tetragonal BaO$_{2}$, barium vacancy defect ($\mathrm{Vac_{Ba}}$), host decomposition products as atomic reservoirs
functional: r2SCAN with HSE06 band edges
remark: further charges may be stable
formation energy with Fermi level in mid gap: 0.98 eV

MgZn$_{2}$Te$_{3}$ (Cc), fluorine substituting for tellurium ($\mathrm{F_{Te}}$), lattice site 4a (0.37 0.41 0.11), growth environment most favourable for its incorporation
functional: r2SCAN+rVV10 with HSE06 band edges
formation energy with Fermi level in mid gap: 1.86 eV